compound	case	functional	remark	l = 0 component of the spin population in the atom's PAW augmentation sphere [electrons]	atomic p spin population (PAW sphere) [electrons]	local d spin magnetization in the PAW sphere [electrons]
amorphous-phase InGaZnO₄	In atom (neighbours O at 2.05, 2.07, 2.25, 2.41 and 2.53 Å; nearest metal In at 3.34 Å; 1.97 Å from the defect) at an O vacancy (charge +1; the missing O was bonded to 2 In and 1 Ga; nearest metals In at 1.9 Å, In at 2.0 Å, Ga at 2.6 Å, Ga at 2.7 Å and In at 3.5 Å)	LAK on r²SCAN geometries	a learned potential made the glass	0.058	0.057	0.008